First-principles data

Within DFT (PBEsol), Nb₂Mo₄RhPt (Pmmm, No. 47) is found to have an elastic Debye temperature of 381.9 K.